First-principles data

Crystal, System, Functional, Remark, Activation energy of non-dissociative desorption at 250 °C (Arrhenius) [eV], "log10 A (s⁻¹), molecular desorption, 250 °C", log10 of the first-order rate constant for molecular desorption in s⁻¹ at 150 °C, log10 of the first-order rate constant for molecular desorption in s⁻¹ at 250 °C, log10 of the first-order rate constant for molecular desorption in s⁻¹ at 350 °C
amorphous HfO₂ surface with an OH density of 6.7 nm⁻², "HfCl4 adsorbed on a full inhibitor layer of phenylphosphonic acid (bound by PhPO3H2 + OH* → PC6H5O3* + H* + H2O; 3.3 per nm²), less one molecule per cell,, A = 1.19 nm² per cell", transition-state theory on r²SCAN+rVV10, not checked against measurements; one patch of a glass that a learned potential made; with estimated vibrations, 1.49, 17.7, 0.0, 3.4, 5.7